DFT results

With RPA+ on HSE06's orbitals, we obtain for He$_\text{i}$ migration in O$_2$Zr (monoclinic, q = 0) (remark: this method missed its lab check) an E$_{mig}$ (within the (1 0 0) plane) of 1.68 eV.

Calculations on P migration by the interstitial mechanism in CaF2 (space group Fm-3m) (fluorite-type, charge -1) with HSE yield an E$_{mig}$ within the (1 1 1) plane of 0.14 eV.

With HSE, we obtain for Sn-vacancy-assisted migration of Sn-site Sc in O$_2$Sn (rutile, q = -5) (remark: r2SCAN's barrier changed by -0.33 eV from the smaller supercell to the larger, so it may not be converged in the cell's size; The guest and the vacancy have formal charges of one sign, so they may repel, and be kept together only by the definition; r2SCAN's value in the smaller cell, where this and the later corrections are taken, differs from the larger cell's by 0.34 eV; this method missed its lab check) a ΔE$_m$ for three-dimensional migration of 2.52 eV.

Calculations on Mn$_\text{i}$ migration in BN (space group F$\bar{4}$3m) (zinc-blende, q = +2, unpaired electrons: 1) with r²SCAN (remark: If the spin changes on the way, to 3 unpaired electrons, the barrier in r2SCAN could be as low as 2.72 eV; If the spin changes on the way, to 3 unpaired electrons, the barrier in HSE06 could be as low as 2.59 eV) yield a ΔE$_m$ for 3D migration of 2.83 eV.

Calculations on S$_\text{i}$ migration in Al$_2$O$_3$ (corundum, q = +2) with HSE (remark: this method missed its lab check) yield a ΔE$_m$ for three-dimensional migration of 2.23 eV.

Calculations on Cl$_\text{i}$ migration in Si (q = +1) with CCSD(T) embedded in RPA+ (remark: The program warned of excitonic_instability at the lowest form or on the highest hop, so an electronic state may not be the lowest; At the highest saddle the closed shell isn't the lowest electronic state; HSE06's gap at that k-point is only 0.25 eV in one structure, and the RPA is unsure at small gaps; The program warned of excitonic_instability; The program warned of embedding_orbital_count_uncertain and excitonic_instability; not checked against measurements) yield a ΔE$_m$ for three-dimensional migration of 2.22 eV.

With CCSD(T) embedded in RPA+, we obtain for Zn migration by the interstitial mechanism in Si3N4 (β-phase, charge 0) (remark: In this method r2SCAN's two structures are level within 0.03 eV, so they probably aren't its own minimum and saddle, and its own barrier may be higher; this method missed its lab check) a migration barrier along [0 0 1] of 0.02 eV.

With CCSD(T) embedded in RPA+, we obtain for Al$_\text{i}$ migration in HfO$_4$Si (zircon-type, q = +3) (remark: this method missed its lab check) a migration barrier along [0 0 1] of 0.57 eV.

With r²SCAN, we obtain for H$_\text{i}$ migration in N$_2$OSi$_2$ (orthorhombic, q = -1) (remark: this method missed its lab check) a migration barrier along [0 1 0] of 0.92 eV.

Calculations on Cr$_\text{i}$ migration in GeSi (ordered zinc-blende, q = +1, unpaired electrons: 5) with RPA+ on HSE06's orbitals yield a ΔE$_m$ for three-dimensional migration of 0.61 eV.

Calculations on Cl vacancy diffusion in ClNa (q = +1) with HSE yield a migration energy for a nearest-neighbour jump of 3.97 Å of 0.76 eV.

Calculations on W$_\text{i}$ migration in C (space group Fd$\bar{3}$m) (diamond-cubic, q = 0) with HSE yield a ΔE$_m$ for 3D migration of 4.21 eV.

Calculations on In$_\text{i}$ migration in GaN (q = +3) with HSE (remark: In r2SCAN a form with the displaced host atom further from the guest, or the host further rearranged, lies up to 0.3 eV below the lowest compact form) yield an E$_{mig}$ within the (0 0 1) plane of 1.07 eV.

With r²SCAN, we obtain for Al-vacancy-assisted migration of Al-site Mg in AlAs (q = -4) (remark: The guest and the vacancy have formal charges of one sign, so they may repel, and be kept together only by the definition; In r2SCAN a form with the empty site further from the guest, or the host further rearranged, lies up to 0.3 eV below the lowest compact form; The r2SCAN search in 216 sites also met a path whose top is at only about 1.5 eV) a ΔE$_m$ for 3D migration of 1.81 eV and a maximum saddle-point energy of jumps in which the solute moves of 0.90 eV.

With r²SCAN, we obtain for Pd migration by the interstitial mechanism in YOF (space group R-3m) (rhombohedral, charge 0) an E$_{mig}$ within the (0 0 1) plane of 1.52 eV and an upper bound to the energy barrier for migration in three dimensions of 1.94 eV.

Calculations on Sn$_\text{i}$ migration in SZn (zinc-blende, q = +2) with RPA+ on r²SCAN's orbitals (remark: In r2SCAN a form with the displaced host atom further from the guest, or the host further rearranged, lies up to 0.2 eV below the lowest compact form; this method missed its lab check) yield a ΔE$_m$ for three-dimensional migration of 0.42 eV.